First-principles data

| Formula | Space group | Case | Theory | Remark | Result |
|---|---|---|---|---|---|
| TiSi | Pnma | dissolved Sn, rich limits set by the pure elements or spontaneous vacancies, ignoring other compounds | optB86b-vdW on r2SCAN geometries | the same calculation in r2SCAN missed its lab check | activation energy for Si-vacancy-mediated diffusion at equilibrium under Ti-rich conditions, referenced to the most stable site 4.08 eV; equilibrium activation energy Q for diffusion via Si vacancies in the Si-rich limit, measured from its lowest-energy site 5.62 eV |
| ZrSi2 | Cmcm | Ge in solid solution, Δμ_i ≤ 0 and vacancy E_f ≥ 0 as the only bounds on the rich limits, no limits from other compounds | DFT-r2SCAN | this method missed its lab check | activation energy for Si-vacancy-mediated diffusion at equilibrium under Zr-rich conditions, referenced to the most stable site 1.25 eV; equilibrium activation energy Q for diffusion via Si vacancies in the Si-rich limit, measured from its lowest-energy site 2.04 eV |